DFT results

Compound  Symmetry  Functional  Remark  Alloy formation enthalpy from the P$\bar{3}$m1 parent compounds PtTe$_2$ and NiTe$_2$ [meV/atom]
rhombohedral NiPt$_2$Te$_6$  R$\bar{3}$  HSE06  doubtful: it includes the strain energy of another functional's geometry  5.866